DFT results

Formula  Space group  Case  Theory  Result  observed
TlBiOSe  C2/m  -  DFT-PBE  density 8.633 g/cm³; mean distance to the nearest neighbour 2.671 Å; lattice constant a 15.16 Å; lattice constant b 3.850 Å; lattice constant c 6.707 Å; β of the conventional cell 92.36 °  -
Ni$_2$SiAs  Pmn2$_1$  -  DFT-PBE  density 6.885 g/cm³; mean distance to the nearest neighbour 2.334 Å; lattice constant a 3.455 Å; lattice constant b 5.288 Å; lattice constant c 5.818 Å; mean distance from the Si site to its 8 nearest neighbours 2.483 Å  -
Sn$_4$S$_3$Se$_5$  Cm  Cm ordering, 33% unlike pairs  PBE+D3(BJ)  density 5.467 g/cm³; mean distance to the nearest neighbour 2.667 Å; lattice constant a 24.65 Å; lattice constant b 3.777 Å; lattice constant c 6.536 Å; β of the conventional cell 105.3 °  -
ZnIn  Pm-3m  -  DFT-PBEsol  density 7.380 g/cm³; mean distance to the nearest neighbour 2.975 Å; lattice constant a 3.435 Å; mean distance from the In site to its 8 nearest neighbours 2.975 Å  -
Sn$_3$SiC$_4$  P-43m  -1.2% biaxial strain parallel to (001)  DFT-PBE  density 6.182 g/cm³; mean distance to the nearest neighbour 2.025 Å; shortest distance from Si to its first shell of neighbours 1.932 Å; longest distance from Si to its first shell of neighbours 1.932 Å; strain normal to the (001) plane 0.998 %  -
HfZrS3O  Pm  -  DFT-PBE  density 5.346 g/cm³; mean distance to the nearest neighbour 2.316 Å  -
W$_2$N  R-3m  -  DFT-r2SCAN  density 17.42 g/cm³; mean distance to the nearest neighbour 2.171 Å; lattice constant a 2.881 Å; lattice constant c 15.18 Å; mean distance from the W site to its 3 nearest neighbours 2.171 Å  W2N (cubic, Fm-3m): density = 17.8 g/cm³ (298 K)
ScAg$_2$Mg  Fm-3m  -2.4% biaxial strain parallel to (110)  DFT-PBEsol  density 6.635 g/cm³; mean distance to the nearest neighbour 2.805 Å; shortest distance from Sc to its first shell of neighbours 2.823 Å; longest distance from Sc to its first shell of neighbours 2.880 Å; strain normal to the (110) plane 1.792 %  -
Al3BiO6  No. 6  -  DFT-PBE  density 5.222 g/cm³; mean distance to the nearest neighbour 1.824 Å; lattice constant a 6.281 Å; lattice constant b 3.066 Å; lattice constant c 6.758 Å; β of the conventional cell 109.5 °  -
HfSi$_5$N$_8$  R-3m  -  DFT-r2SCAN  density 5.588 g/cm³; mean distance to the nearest neighbour 1.840 Å; lattice constant a 5.629 Å; lattice constant c 14.00 Å; mean distance from the Hf site to its 6 nearest neighbours 2.074 Å  -
Ga$_3$PSb$_2$  I-4m2  -  DFT-PBEsol  density 5.247 g/cm³; mean distance to the nearest neighbour 2.523 Å; lattice constant a 4.164 Å; lattice constant c 17.65 Å; mean distance from the Ga site to its 4 nearest neighbours 2.552 Å  -
GeSiO$_4$  F-43m  -  DFT-PBEsol  density 2.421 g/cm³; mean distance to the nearest neighbour 1.625 Å; lattice constant a 7.674 Å; mean distance from the Ge site to its 4 nearest neighbours 1.716 Å  -